Computed values

According to HSE06 hybrid DFT, Al2B2P3Sb [R3m] has a formation energy of -0.2 eV/atom.
At the AM05 level, LaZrCu2Sb2 [P-3m1] shows a formation energy of -0.6 eV/atom.
At the DFT (PBEsol) level, TaTi2Al4 [I4/mmm] shows a formation energy of -0.3 eV/atom.
At the DFT-LDA level, TaFePtPd [I-4m2] shows a formation energy of -0.4 eV/atom.
According to r2SCAN meta-GGA, SrCo2As2 [I4/mmm] has a formation energy of -0.6 eV/atom.
According to DFT (PBEsol), Al3BP4 [R3m] has a formation energy of -0.3 eV/atom.
According to r2SCAN meta-GGA, CaTlSbBr2Cl4 [C2] has a formation energy of -1.6 eV/atom.
According to DFT (PBEsol), Ca3NSb [P6_3/mmc] has a formation energy of -1.1 eV/atom.
According to MACE-MPA-0 (machine-learned potential), Sc3HfZn4 [P4/mmm] has a formation energy of -0.3 eV/atom.
According to r2SCAN+SOC, CaYIr3Rh [R3m] has a formation energy of -0.7 eV/atom.
According to DFT (PBEsol), Ta2NbMo2Rh [I4/mmm] has a formation energy of -0.3 eV/atom.
According to SCAN, TiCoAl5 [P4/mmm] has a formation energy of -0.5 eV/atom.
According to PET-OMAD-S+D3(BJ) (machine-learned potential), In5As4Sb [I-4m2] has a formation energy of -0.1 eV/atom.
According to PET-OMAD-S (machine-learned potential), In4Te3N [Pm-3m] has a formation energy of 0.3 eV/atom.
According to TM, MgTi3C [Pm-3m] has a formation energy of -0.4 eV/atom.
According to DFT (PBEsol), CaInAl [P-62m] has a formation energy of -0.3 eV/atom.
At the DFT (PBEsol) level, LuScInF7 [Amm2] shows a formation energy of -3.5 eV/atom.
At the DFT (PBEsol) level, HgGa4P4S [R3m] shows a formation energy of -0.4 eV/atom.
At the r2SCAN+D3(BJ)+SOC level, Cs2ThCl4IBr [Cm] shows a formation energy of -2.4 eV/atom.
According to DFT-LDA, CGSe [P3m1] has a formation energy of -0.4 eV/atom. Measurements on CuGaSe2 (I-42d) find a formation enthalpy of -316.6 kJ/mol.
According to rSCAN, ScInN2 [R3m] (remark: doubtful: it includes the strain energy of another functional's geometry) has a formation energy of -1.0 eV/atom.
According to DFT (PBEsol), In5AgS8 [F-43m] has a formation energy of -0.6 eV/atom.
At the vdW-DF level, Ca3ZnO4 [I4/mmm] shows a formation energy of -2.8 eV/atom.
At the PET-OMat-S (machine-learned potential) level, MgCd2Se2Te [Imm2] shows a formation energy of -0.7 eV/atom.